a Nb8In(110) slab [#139] (6.9 Å slab) was studied in hybrid DFT (HSE06) (remark: doubtful: it includes the strain energy of another functional's geometry), where its surface energy per unit area equals 2.74 J m⁻².
Within hybrid DFT (HSE06), a CoPtNi3(110) slab [#107] (7.3 Å slab) (remark: doubtful) is found to have an E_vac − E_F of 4.60 eV.
Within DFT (r2SCAN), a neutral Au vacancy (next to 2 Ag, 2 Au and 8 Pd) in Pd4Au2Ag [P1] (28-atom cell, from the pure elements) is found to have an E_f of 1.51 eV.
Si-site Ge in MgInSiN3 [#9] (1 of 8 replaced) was studied in DFT (r2SCAN), where its energy of substitution equals 2.56 eV.
A neutral Cd vacancy (site 2 of 3) in ordered Cd0.5Zn0.5S [#156] (36-atom supercell, elemental reference states) was studied in DFT (PBEsol), where its E_f equals 3.59 eV.
Sn-site Ga in D019 Ni3Sn (1 of 6 replaced) was studied in DFT (r2SCAN), where its energy of substitution equals -0.38 eV.
A neutral Au vacancy in Au4Ag4Sn [I4/mmm] (27-atom cell, from the pure elements) was studied in WC (remark: doubtful: it includes the strain energy of another functional's geometry), where its E_f equals 1.04 eV.
Within MS-PBEl, Pt2AgTe3 [#164] (remark: doubtful: it includes the strain energy of another functional's geometry) is found to have an enthalpy of formation of -0.30 eV/atom.
an In2MnTeO8(010) slab [#65] (10.4 Å slab) was studied in hybrid DFT (HSE06), where its ionization energy equals 8.27 eV.
a germania(010) slab [#33] (14.3 Å slab) was studied in r2SCAN+rVV10, where its surface energy per unit area equals 1.73 J m⁻².
C-site N (site 3 of 7) in 21R-silicon carbide [#160] (4.76% N doping) was studied in DFT (r2SCAN), where its lattice parameter a equals 3.074 angstrom, its length of lattice vector c equals 52.72 angstrom, its average nearest-neighbor distance at the 4-coordinate dopant site equals 1.908 angstrom and its per-atom volume change ΔV/V_0 equals -0.536 %.
Within PBEsol+U, the neutral Cl self-interstitial in VH4O2Cl2 [#12] (45-atom host supercell) (remark: not the ground state) is found to have a total magnetization of the cell of 14 μB and a maximum atom-resolved spin moment of 2.699 μB.
ordered Sn0.5Ge0.5 [#186] was studied in DFT (PBEsol), where its average volume per atom equals 28.5 Å³ per atom.
Within BEEF-vdW, silver indium selenide [#166] is found to have an electronic density of states near the Fermi level (within about 0.4 eV) of 0.346 states/eV per atom.
SnGe4C [Cm] was studied in DFT (LDA) (remark: doubtful: it includes the strain energy of another functional's geometry), where its enthalpy of formation equals 0.40 eV/atom.
The (110) surface of Pt4Ni5 [C2/m] (6.7 Å film) was studied in DFT (PBEsol), where its surface energy per unit area equals 2.58 J m⁻².
The (100) surface of In4GaP5 [I-4] (13.7 Å film) was studied in r2SCAN+D3(BJ)-ATM, where its CBM depth below vacuum equals 3.40 eV.
a MoIr(110) slab [#123] (9.7 Å slab) was studied in DFT (r2SCAN), where its surface energy per unit area equals 3.39 J m⁻².
InGe [#123] was studied in r2SCAN-L, where its average volume per atom equals 22.8 Å³ per atom.
The neutral Na self-interstitial in NaRuBi2O6 [#146] (30-atom host supercell) was studied in DFT (PBEsol), where its electronic density of states near the Fermi level (within about 0.4 eV) equals 0.494 states/eV per atom.
a TiAl8(001) slab [#139] (5.8 Å slab) was studied in DFT (PBEsol) (remark: doubtful), where its electronic density of states near the Fermi level (within about 0.2 eV) equals 0.604 states/eV per atom.
Within DFT (PBEsol), an Y2PtIn(110) slab [#123] (12.5 Å slab) is found to have an electronic density of states near the Fermi level (within about 0.2 eV) of 0.745 states/eV per atom.
a Sr3Mg2Au3Sn(010) slab [#38] (13.5 Å slab) was studied in N12 (remark: doubtful: it includes the strain energy of another functional's geometry), where its surface energy per unit area equals 0.82 J m⁻².
In5GaP5As [#156] was studied in HISS, where its computed largest E_g near the Fermi energy equals 1.348 eV and its computed ε(lowest unoccupied) − ε(highest occupied) equals 1.348 eV.
SrV2O6 [C2/m] was studied in AK13 (remark: doubtful), where its m_e* equals 2.12 mₑ.
Neutral antisite Fe on the Cu sublattice in Sr3Cu2Fe2As4 [#164] (33-atom supercell, elemental reference states) was studied in DFT (PBEsol), where its E_f equals 1.25 eV.
Zn-site Cd in Pd2NiZn [#123] (1 of 8 replaced) was studied in rMS-RPBEl (remark: doubtful: it includes the strain energy of another functional's geometry), where its energy of substitution equals 0.55 eV.
Within r2SCAN+D3(BJ), a neutral Sb interstitial in InSbCl6 [P312] (24-atom cell) is found to have a computed largest E_g near the Fermi energy of 1.421 eV and a computed ε(lowest unoccupied) − ε(highest occupied) of 0.000 eV.
Within PET-OMat-S (machine-learned potential), SiBiTe3 [#162] (remark: doubtful: it includes the strain energy of another functional's geometry) is found to have an enthalpy of formation of -0.17 eV/atom.
an InMnI3(001) slab [#12] (10.6 Å slab) was studied in HSE12 (remark: not the ground state), where its CBM depth below vacuum equals 2.80 eV.
Au6AgIn3 [#11] was studied in hybrid DFT (HSE06), where its computed electronic band gap equals 0.00 eV.
Within PBEsol+U, O-site S (4-fold site) in Ba2UCuO6 [#87] (1 of 18 replaced) is found to have a maximum atom-resolved spin moment of 0.605 μB.